Simulation summary

K₄ZnAsP (No. 160), +1.5% uniaxial strain along [11-20] / r2SCAN meta-GGA (remark: doubtful) / hole effective mass (harmonic mean over directions): 2.366 m₀
Pb₂OS (No. 115) / r2SCAN+rVV10 / hole effective mass (harmonic mean over directions): 0.692 m₀
Ba₂TiPbO₆ (No. 38), +3.6% biaxial strain in the (100) plane, other dimensions held / DFT (PBEsol) / hole effective mass (harmonic mean over directions): 1.346 m₀ / strain energy: 21.61 meV/atom / average in-plane stress (σxx + σyy)/2 (tensile > 0): 6.319 GPa
Ga6Al2TeSe7 (P3m1), -1% biaxial strain in the (10-10) plane / r2SCAN+D3(BJ) / hole effective mass (harmonic mean over directions): 0.279 m₀ / strain energy: 1.330 meV/atom / average in-plane stress (σxx + σyy)/2 (tensile > 0): -0.750 GPa
HAlO₂ (No. 36), +1.6% biaxial strain in the (010) plane, other dimensions held / PBE+D3(BJ) (remark: doubtful) / hole effective mass (harmonic mean over directions): 1.121 m₀
InAl₂BN₄ (No. 6), on the lattice of GaAl2BN4 / DFT (PBE) / hole effective mass (harmonic mean over directions): 0.911 m₀
Pb₃HfZr₂S₉ (No. 156) / r2SCAN meta-GGA / hole effective mass (harmonic mean over directions): 0.781 m₀
TiWO₅ (No. 9) / PBE+U / hole effective mass (harmonic mean over directions): 3.334 m₀
Ge3SSeTe (P3m1) / DFT (PBE) / hole effective mass (harmonic mean over directions): 0.270 m₀
BaPbSn₂O₆ (No. 123), at 15 GPa / TPSS (remark: doubtful) / hole effective mass (harmonic mean over directions): 1.305 m₀
Pb₂ZrSnO₆ (No. 25), +1.5% uniaxial strain along [100] / DFT (PBE) (remark: doubtful) / hole effective mass (harmonic mean over directions): 1.733 m₀
SnSi₆C₇ (No. 160), +1% biaxial strain in the (11-20) plane / GFN1-xTB (tight binding) / hole effective mass (harmonic mean over directions): 1.337 m₀
H2HgSiO4 (Pmc21) / SCAN / hole effective mass (harmonic mean over directions): 1.604 m₀
wurtzite aluminium nitride (No. 186), +2% uniaxial strain along [0001] / PBE+D2 / hole effective mass (harmonic mean over directions): 0.737 m₀ / strain energy: 4.554 meV/atom / tension-positive uniaxial stress: 7.069 GPa
Al3B5N8 (Amm2), at 6 GPa / r2SCAN+rVV10 / hole effective mass (harmonic mean over directions): 1.025 m₀
InPO3 (R3m) / optB88-vdW / hole effective mass (harmonic mean over directions): 0.763 m₀
GeSiO₄ (No. 69), at 8 GPa / DFT (PBE) (remark: doubtful) / hole effective mass (harmonic mean over directions): 1.639 m₀
SnSi₂O₆ (No. 5), -2.4% biaxial strain in the (001) plane, other dimensions held / DFT (PBEsol) / hole effective mass (harmonic mean over directions): 3.063 m₀ / strain energy: 4.881 meV/atom / average in-plane stress (σxx + σyy)/2 (tensile > 0): -1.715 GPa
Na3CuO3 (P42/mnm), -1.5% biaxial strain in the (110) plane / DFT-LDA (remark: doubtful) / hole effective mass (harmonic mean over directions): 6.110 m₀
AlGaP₂ (No. 156) / DFT (PBE) / hole effective mass (harmonic mean over directions): 0.313 m₀
Ba₂ZrHfO₆ (No. 225) / rev-vdW-DF2 (remark: doubtful) / hole effective mass (harmonic mean over directions): 1.145 m₀
LiMnRhO4 (Imma), +2% uniaxial strain along [100] / DFT (PBEsol) / hole effective mass (harmonic mean over directions): 1.546 m₀ / max. atomic spin moment ms: 2.465 μB / strain energy: 2.383 meV/atom / tension-positive uniaxial stress: 3.818 GPa
WMoSTe3 (Pmc21) / rev-vdW-DF2 (remark: doubtful) / hole effective mass (harmonic mean over directions): 1.651 m₀
CdMnSe₂ (No. 6), +3% biaxial strain in the (100) plane, other dimensions held / DFT-LDA (remark: doubtful) / hole effective mass (harmonic mean over directions): 0.344 m₀
GeSi₂N₄ (No. 74) / DFT (PBEsol) / hole effective mass (harmonic mean over directions): 0.687 m₀
PbSnO3 (Amm2) / DFT (PBE) (remark: doubtful) / hole effective mass (harmonic mean over directions): 1.690 m₀
HfSnO₄ (No. 13), -1.2% biaxial strain in the (010) plane / DFT (PBE) (remark: doubtful) / hole effective mass (harmonic mean over directions): 3.687 m₀
Al₄PSbAs₂ (No. 82) / r2SCAN meta-GGA / hole effective mass (harmonic mean over directions): 0.281 m₀
Cd2SSe (R3m), +3.6% shear strain between [11-20] and [0001] / DFT (PBE) / hole effective mass (harmonic mean over directions): 0.206 m₀ / strain energy: 1.560 meV/atom / shear stress τ: 0.497 GPa
TiO2-II (Pbcn) / GFN1-xTB (tight binding) / hole effective mass (harmonic mean over directions): 1.049 m₀ [experiment: TiO2 (anatase, I41/amd): hole mass 0.8 m_e (298 K)]
Mg₄SnSiO₈ (No. 216) / DFT (PBE) (remark: doubtful) / hole effective mass (harmonic mean over directions): 3.528 m₀
BAlAsBi (No. 160) / PBE+D3(BJ) / hole effective mass (harmonic mean over directions): 0.079 m₀